First-principles data

Compound & Symmetry & Theory & Result & expt. \\
\hline
WNb$_3$S$_8$ & C2/m, monoclinic & r2SCAN+D3(BJ) & theoretical density 5.291 g cm⁻³; mean nearest-neighbour (NN) spacing 2.444 Å; length of lattice vector a 11.52 Å; b-axis length 6.656 Å; c-axis lattice parameter 8.231 Å; conventional-cell β 134.4 deg & - \\
Hf$_2$As & I4/mmm, tetragonal & r²SCAN & theoretical density 12.28 g cm⁻³; mean nearest-neighbour (NN) spacing 2.876 Å; length of lattice vector a 3.488 Å; c-axis lattice parameter 9.602 Å; ⟨d$_{NN}$⟩ (As site, 10-fold coordination) 2.965 Å & - \\
CoNi3Pd2 & P3m1 & r²SCAN & theoretical density 10.11 g cm⁻³; mean nearest-neighbour (NN) spacing 2.500 Å; length of lattice vector a 2.602 Å; c-axis lattice parameter 12.55 Å; ⟨d$_{NN}$⟩ (Pd site, 12-fold coordination) 2.667 Å & - \\
MgCd$_2$S$_3$ & P6$_3$mc, hexagonal & HSE & theoretical density 3.891 g cm⁻³; mean nearest-neighbour (NN) spacing 2.500 Å; length of lattice vector a 4.123 Å; c-axis lattice parameter 20.03 Å; ⟨d$_{NN}$⟩ (Mg site, 4-fold coordination) 2.477 Å & - \\
yttrium indium oxide & P6$_3$/mmc, hexagonal & HSE & theoretical density 5.942 g cm⁻³; mean nearest-neighbour (NN) spacing 2.144 Å; length of lattice vector a 3.628 Å; c-axis lattice parameter 12.35 Å; ⟨d$_{NN}$⟩ (Y site, 6-fold coordination) 2.311 Å & - \\
GaAuNb$_4$C$_2$ & P$\bar{6}$m2, hexagonal & r²SCAN & theoretical density 9.336 g cm⁻³; mean nearest-neighbour (NN) spacing 2.350 Å; length of lattice vector a 3.160 Å; c-axis lattice parameter 13.62 Å; ⟨d$_{NN}$⟩ (Ga site, 12-fold coordination) 2.996 Å & - \\
Tl$_2$CuAgS$_4$ & I$\bar{4}$, tetragonal & r²SCAN & theoretical density 6.141 g cm⁻³; mean nearest-neighbour (NN) spacing 2.396 Å; length of lattice vector a 5.737 Å; c-axis lattice parameter 11.64 Å; ⟨d$_{NN}$⟩ (Tl site, 4-fold coordination) 2.588 Å & - \\
Hf$_2$TiZrO$_8$ & Immm, orthorhombic & r²SCAN & theoretical density 7.146 g cm⁻³; mean nearest-neighbour (NN) spacing 2.017 Å; length of lattice vector a 6.334 Å; b-axis length 6.763 Å; c-axis lattice parameter 6.770 Å; ⟨d$_{NN}$⟩ (Hf site, 6-fold coordination) 2.082 Å & - \\
TiWZn4 & F-43m & r²SCAN & theoretical density 9.778 g cm⁻³; mean nearest-neighbour (NN) spacing 2.593 Å; length of lattice vector a 6.945 Å; ⟨d$_{NN}$⟩ (W site, 16-fold coordination) 2.911 Å & - \\
AgNi$_2$Ru & R$\bar{3}$m, rhombohedral & r²SCAN & theoretical density 10.43 g cm⁻³; mean nearest-neighbour (NN) spacing 2.553 Å; length of lattice vector a 2.656 Å; c-axis lattice parameter 25.50 Å; ⟨d$_{NN}$⟩ (Ru site, 12-fold coordination) 2.588 Å & - \\
V$_2$GaYO$_8$ & I$\bar{4}$, tetragonal & r²SCAN & theoretical density 4.984 g cm⁻³; mean nearest-neighbour (NN) spacing 1.798 Å; length of lattice vector a 4.815 Å; c-axis lattice parameter 11.17 Å; ⟨d$_{NN}$⟩ (Ga site, 8-fold coordination) 2.203 Å & - \\
InCu$_2$Ta & Fm$\bar{3}$m, cubic & GGA-PBEsol & theoretical density 11.67 g cm⁻³; mean nearest-neighbour (NN) spacing 2.694 Å; length of lattice vector a 6.220 Å; ⟨d$_{NN}$⟩ (Cu site, 8-fold coordination) 2.694 Å & - \\
Sn$_2$Au$_5$ & P4/mmm, tetragonal & r²SCAN & theoretical density 14.20 g cm⁻³; mean nearest-neighbour (NN) spacing 2.867 Å; length of lattice vector a 4.170 Å; c-axis lattice parameter 8.223 Å; Au-site bond distance averaged over the first neighbor shell 2.966 Å & - \\
delta-Al$_3$Ni$_2$ & - & r²SCAN & theoretical density 4.874 g cm⁻³; mean nearest-neighbour (NN) spacing 2.422 Å; length of lattice vector a 3.999 Å; c-axis lattice parameter 4.879 Å; ⟨d$_{NN}$⟩ (Ni site, 11-fold coordination) 2.529 Å & density 4.76 g/cm³ (hexagonal), a = 4.036, c = 4.901 Å (hexagonal) \\
Au2AgIn & P4/mmm & GGA-PBEsol & theoretical density 14.31 g cm⁻³; mean nearest-neighbour (NN) spacing 2.887 Å; length of lattice vector a 4.325 Å; c-axis lattice parameter 3.826 Å; ⟨d$_{NN}$⟩ (In site, 12-fold coordination) 2.944 Å & - \\
Pd$_2$B & I4/mcm, tetragonal & r²SCAN & theoretical density 10.55 g cm⁻³; mean nearest-neighbour (NN) spacing 2.327 Å; length of lattice vector a 5.386 Å; c-axis lattice parameter 4.854 Å; ⟨d$_{NN}$⟩ (Pd site, 15-fold coordination) 2.727 Å & Pd2B (anti-CaCl2 type, Pnnm): density 9.93 g/cm³ (calculated from lattice constants, X-ray) \\
MgLu3O & Pm-3m & r²SCAN & theoretical density 9.136 g cm⁻³; mean nearest-neighbour (NN) spacing 2.536 Å; length of lattice vector a 4.684 Å; ⟨d$_{NN}$⟩ (Lu site, 2-fold coordination) 2.342 Å & - \\
NaBrCl2 & R-3m & GGA-PBEsol & theoretical density 2.815 g cm⁻³; mean nearest-neighbour (NN) spacing 2.599 Å; length of lattice vector a 5.546 Å; ⟨d$_{NN}$⟩ (Na site, 8-fold coordination) 3.273 Å & - \\
Hf$_4$CN & I$\bar{4}$m2, tetragonal & r²SCAN & theoretical density 12.77 g cm⁻³; mean nearest-neighbour (NN) spacing 2.240 Å; length of lattice vector a 4.500 Å; c-axis lattice parameter 9.501 Å; ⟨d$_{NN}$⟩ (Hf site, 3-fold coordination) 2.249 Å & - \\
Sr$_2$FrF$_5$ & I4/mmm, tetragonal & r²SCAN & theoretical density 5.037 g cm⁻³; mean nearest-neighbour (NN) spacing 2.483 Å; length of lattice vector a 4.735 Å; c-axis lattice parameter 14.51 Å; ⟨d$_{NN}$⟩ (Sr site, 5-fold coordination) 2.374 Å & - \\
CdSrOSe & P6$_3$mc, hexagonal & r²SCAN & theoretical density 5.299 g cm⁻³; mean nearest-neighbour (NN) spacing 2.343 Å; length of lattice vector a 4.127 Å; c-axis lattice parameter 12.53 Å; ⟨d$_{NN}$⟩ (Sr site, 3-fold coordination) 2.475 Å & - \\
β-tin nitride & - & r²SCAN & theoretical density 5.859 g cm⁻³; mean nearest-neighbour (NN) spacing 2.032 Å; length of lattice vector a 8.857 Å; c-axis lattice parameter 3.439 Å; ⟨d$_{NN}$⟩ (Sn site, 4-fold coordination) 2.041 Å & Sn3N4 (γ, spinel, Fd-3m): density 7.42 g/cm³ \\
MgPd2Cu & P4/mmm & r²SCAN & theoretical density 8.727 g cm⁻³; mean nearest-neighbour (NN) spacing 2.629 Å; length of lattice vector a 3.081 Å; c-axis lattice parameter 6.026 Å; ⟨d$_{NN}$⟩ (Cu site, 12-fold coordination) 2.755 Å & - \\
GaPt$_2$Sc & I$\bar{4}$m2, tetragonal & r²SCAN & theoretical density 13.11 g cm⁻³; mean nearest-neighbour (NN) spacing 2.752 Å; length of lattice vector a 3.891 Å; c-axis lattice parameter 8.445 Å; ⟨d$_{NN}$⟩ (Ga site, 12-fold coordination) 2.831 Å & - \\
ZnCuSr$_2$ & Amm2, orthorhombic & r²SCAN & theoretical density 4.222 g cm⁻³; mean nearest-neighbour (NN) spacing 2.877 Å; length of lattice vector a 4.389 Å; b-axis length 4.620 Å; c-axis lattice parameter 11.80 Å; ⟨d$_{NN}$⟩ (Cu site, 2-fold coordination) 2.508 Å & - \\
InNi$_6$Mo & P4/mmm, tetragonal & r²SCAN & theoretical density 9.680 g cm⁻³; mean nearest-neighbour (NN) spacing 2.520 Å; length of lattice vector a 3.638 Å; c-axis lattice parameter 7.298 Å; ⟨d$_{NN}$⟩ (Mo site, 12-fold coordination) 2.526 Å & - \\
Hf$_2$CSi & Pmn2$_1$, orthorhombic & GGA-PBEsol & theoretical density 10.65 g cm⁻³; mean nearest-neighbour (NN) spacing 2.348 Å; length of lattice vector a 3.211 Å; b-axis length 7.077 Å; c-axis lattice parameter 5.450 Å; Hf-site bond distance averaged over the first neighbor shell 2.465 Å & - \\
ZrBaN$_2$ & R$\bar{3}$m, rhombohedral & r²SCAN & theoretical density 6.687 g cm⁻³; mean nearest-neighbour (NN) spacing 2.419 Å; length of lattice vector a 3.416 Å; c-axis lattice parameter 18.91 Å; minimum nearest-neighbour distance for Zr 2.292 Å & - \\
InCuRh$_2$B & P4/mmm, tetragonal & r²SCAN & theoretical density 9.723 g cm⁻³; mean nearest-neighbour (NN) spacing 2.196 Å; length of lattice vector a 4.102 Å; c-axis lattice parameter 4.008 Å; ⟨d$_{NN}$⟩ (Cu site, 2-fold coordination) 2.004 Å & - \\
TaMo$_2$Si$_3$ & Amm2, orthorhombic & r²SCAN & theoretical density 8.632 g cm⁻³; mean nearest-neighbour (NN) spacing 2.649 Å; length of lattice vector a 4.581 Å; b-axis length 4.628 Å; c-axis lattice parameter 8.295 Å; ⟨d$_{NN}$⟩ (Ta site, 10-fold coordination) 2.711 Å & - \\
Pt$_3$Ti$_3$Ge$_2$C & I$\bar{4}$m2, tetragonal & r²SCAN & theoretical density 9.936 g cm⁻³; mean nearest-neighbour (NN) spacing 2.487 Å; length of lattice vector a 4.188 Å; c-axis lattice parameter 16.88 Å; ⟨d$_{NN}$⟩ (C site, 4-fold coordination) 2.463 Å & - \\
Mo$_2$NbHf & Pm, monoclinic & r²SCAN & theoretical density 11.03 g cm⁻³; mean nearest-neighbour (NN) spacing 2.746 Å; length of lattice vector a 2.936 Å; b-axis length 4.536 Å; c-axis lattice parameter 5.350 Å; conventional-cell β 101.7 deg & - \\